{"formula": "BiZr3N2", "sg": "P6_3/mmc", "xc": "r2SCAN", "ΔEf [eV/atom]": -1.3}
{"formula": "KGa2W6N9", "sg": "P-6", "xc": "r2SCAN", "ΔEf [eV/atom]": -0.4}
{"formula": "Mg22SnTe24", "sg": "P1", "xc": "r2SCAN+rVV10", "ΔEf [eV/atom]": -0.9}
{"formula": "KTeOF5", "sg": "P1", "xc": "r2SCAN+rVV10", "ΔEf [eV/atom]": -2.3}
{"formula": "Ag2WO4", "sg": "Pnnm", "xc": "r2SCAN", "ΔEf [eV/atom]": -1.4, "expt.": "Ag2WO4 (phase not stated): formation enthalpy -965.71 kJ/mol"}
{"formula": "W7ReSi4", "sg": "C2", "xc": "r2SCAN", "ΔEf [eV/atom]": -0.2}
{"formula": "Sr4NiFe3O12", "sg": "Im-3m", "xc": "r2SCAN", "ΔEf [eV/atom]": -2.2}
{"formula": "Ge3F8", "sg": "P21/c", "xc": "HSE06", "ΔEf [eV/atom]": -2.3}
{"formula": "TlSbO3", "sg": "R3m", "xc": "HSEsol", "ΔEf [eV/atom]": -1.2}
{"formula": "Ac2TeSe", "sg": "I4_1/amd", "xc": "r2SCAN+rVV10", "ΔEf [eV/atom]": -1.9}
{"formula": "La2CuGa3", "sg": "P-6m2", "xc": "r2SCAN", "ΔEf [eV/atom]": -0.6}
{"formula": "Ta28HgTe4Se4", "sg": "I4/mmm", "xc": "r2SCAN+rVV10", "ΔEf [eV/atom]": -0.3}
{"formula": "Cd4SeS3", "sg": "Pmn21", "xc": "r2SCAN+rVV10", "ΔEf [eV/atom]": -0.8}
{"formula": "KNaAgSbS4", "sg": "I-4", "xc": "r2SCAN+rVV10", "ΔEf [eV/atom]": -0.7}
{"formula": "Ba2WO2N2", "sg": "Pnma", "xc": "r2SCAN", "ΔEf [eV/atom]": -2.0}
{"formula": "CsPaO3", "sg": "Pm-3m", "xc": "PBEsol", "ΔEf [eV/atom]": -3.1}